{"compound": "gaseous tris(N,N'-diisopropylformamidinato)indium (In(iPr-fmd)3)", "system": "N atom (bonded to 2 C and In; one of 6 alike), isolated molecule", "method": "r2SCAN+rVV10", "d_min(N–C) [Å]": 1.32, "longest N–C bond [Å]": 1.45, "length of the N–In bond [Å]": 2.26}
{"compound": "O-site vacancy in 1:2 In:Ga amorphous oxide (cation atomic ratio)", "system": "N = 180 atoms, sample 1, EF − E_CBM = 0, with respect to ½O2", "method": "r2SCAN", "remark": "a learned potential made the glass; not checked against measurements; a lower path may be missing", "ΔEf(min) + ΔEm(long-range) for charge state +2 [eV]": 3.37}
{"compound": "amorphous indium gallium zinc oxide with an atomic ratio of In:Ga:Zn = 3:1:2", "system": "O atom (bonded to 3 In and 1 Zn; 3.83 Å from the defect) at interstitial H (charge +1; as a hydroxyl; nearest metals In at 2.6 Å, In at 2.6 Å, In at 2.7 Å, In at 3.1 Å and In at 3.3 Å)", "method": "r2SCAN", "remark": "not checked against measurements; a learned potential made the glass; without the cell's charged background, about 0.2 eV higher per unit of positive charge; with the core hole its sign may differ", "initial-state O 1s core-level shift (CLS) from the mean O binding energy in the defect-free film [eV]": 0.29, "initial-state contribution to the O 1s binding energy shift, referenced to the same atom with no defect present [eV]": 0.03}
{"compound": "amorphous SiO2 surface with OH at an areal density of 4.1 nm⁻²", "system": "surface Si atom (bonded to 4 O, and to N of the adsorbate; 1.4 Å below the adsorbate-free surface's top heavy atom) beside intact adsorbed Zr(NMe2)4, adsorbed at an areal density of 0.69/nm²", "method": "r2SCAN on r2SCAN+rVV10 geometries", "remark": "one small patch, and a learned potential made the glass; the surface is metastable, as it has a lower form; at best metastable, as a reacted form is lower", "Si Bader charge (ground state) [e]": 3.20, "Bader atomic charge q(Si) in the core-hole final state, hole charge counted [e]": 3.26}
{"compound": "fluorinated bixbyite In2O3(111), with 10.1 F per nm²", "system": "surface F atom (bonded to 2 In; 0.5 Å below the surface's top heavy atom; one of 9 alike)", "method": "HSE06 ΔSCF on r2SCAN+rVV10 geometries", "remark": "its lab check passed, but had no case like this; one of several forms of this termination", "F 1s CEBE (vs. vacuum, calibrated to one measured line) [eV]": 690.23}
{"compound": "CF2 adsorbed on bare β-Ga2O3(010)", "system": "coverage 0.73 per nm², intact", "method": "ωB97M-V//r2SCAN+rVV10", "remark": "not checked against measurements; the surface is metastable, as it has a lower form; at best metastable, as a reacted form is lower in r2SCAN+rVV10; a bond of the surface opens", "adsorption energy (negative if bound) [eV]": -2.47}
{"compound": "clean hexagonal La2O3(0001) surface", "system": "1.20 nm² slab cell", "method": "r2SCAN+rVV10", "slab VBM vs. vacuum [eV]": -5.74, "conduction band minimum of the slab relative to vacuum [eV]": -1.29}
{"compound": "SiN(C(CH3)(NCH(CH3)2))(CH(CH3)2) adsorbed on Ni-terminated δ-Ni2Si(100) (axes b < a < c)", "method": "rev-vdW-DF2", "remark": "the surface itself rearranges", "q_ads (Bader) [e]": 0.26, "work function shift on adsorption at 1 adsorbate per 1.57 nm² [eV]": -1.17, "highest-frequency harmonic mode of the adsorbate [cm^-1]": 3133}